First-principles data

1. Hf2NbTe2 (I4/mmm): r2SCAN+D3(BJ) average DOS within approximately ±0.4 eV of the Fermi level 0.472 states/eV per atom
2. NpO2 (Fm-3m), (110) surface, 7.5 Å film: r²SCAN EA 2.7 eV
3. Hf3Zr3GaBi2 (P-62m): LDA volume 21 Å³ per atom
4. CaIrCoSi2 (I-4m2), (100) surface, 4.0 Å film: PET-OMat-S (machine-learned potential) surface energy 1.7 J/m²
5. ordered Sn0.5Ge0.5S0.5Se0.5(100) surface (Pmmn), film 4.0 angstroms in thickness: r²SCAN calculated energy gap 1.3 eV
6. triclinic BiTaO4, Hf substitutional on Ta (Hf_Ta) (site 2 of 2), on 1 of 4 sublattice sites: GGA-PBEsol (remark: doubtful: the moment doesn't fit the electron count, so bands are partly filled on this k-mesh) M_tot per cell 0.845 Bohr magnetons, largest local spin magnetic moment μ_spin 0.146 Bohr magnetons
7. CoPdNi(100) surface (C2/m), film 5.3 angstroms in thickness: LDA+SOC net magnetic moment μ 1.0 Bohr magnetons per atom
8. V5S8 (C2/m), Lu substitutional on vanadium (Lu_V) (site 3 of 3), on 1 of 10 sublattice sites: GGA-PBEsol average DOS within approximately ±0.4 eV of the Fermi level 0.638 states/eV per atom, electron spin polarization in an energy window around E_F 22.20 %, M_tot per cell 2.163 Bohr magnetons, largest local spin magnetic moment μ_spin 1.307 Bohr magnetons
9. Pb2CdS3(001) surface (Cmcm), film 11.7 angstroms in thickness: HSE average nearest-neighbour interatomic distance 2.655 Å, separation of the film's two opposite outermost atomic planes 8.945 Å, shortest nearest-neighbor distance 2.507 Å
10. cubic perovskite LiEuH3, Al substitutional on Li (Al_Li), on 1 of 7 sublattice sites: HSE average DOS within approximately ±0.4 eV of the Fermi level 0.108 states/eV per atom, electron spin polarization in an energy window around E_F 83.30 %, M_tot per cell 50.97 Bohr magnetons, largest local spin magnetic moment μ_spin 6.959 Bohr magnetons
11. Ta2Ge(100) surface (Pnma), film 6.8 angstroms in thickness: r2SCAN+SOC work function Φ 3.5 eV
12. Ge2AlTaO6, Bi substitutional on Ge (Bi_Ge) in a sheet, on 1 of 6 sublattice sites: HSE12 (remark: doubtful) EA 2.5 eV
13. ZrSe2Br2 (P-1), 2D slab, thickness 1 layer: rVV10 ionization potential 6.0 eV
14. Na2TlPS4 (I-42m), (100) surface, 7.0 Å film: HSE average nearest-neighbour interatomic distance 2.348 Å, separation of the film's two opposite outermost atomic planes 6.220 Å, shortest nearest-neighbor distance 2.021 Å
15. TiNiGe2(100) surface (P4/nmm), film 11.0 angstroms in thickness: PET-OMat-S (machine-learned potential) surface energy 1.5 J/m²
16. Fe3IrSi4 (R3), neutral Fe-on-Ir antisite defect (Fe_Ir), 32-atom cell, μ_i = μ_i(pure element): HSE (remark: doubtful: it includes the strain energy of another functional's geometry) ΔE_f 1.6 eV